First-principles data

Within HSE06 hybrid DFT, CsHgInCl6 in P312, No. 149 is found to have a lattice constant a of 6.834 Å, a lattice constant c of 7.783 Å, a density of 3.487 g/cm³, a mean distance to the nearest neighbour of 2.662 Å and a shortest distance between two atoms of 2.536 Å.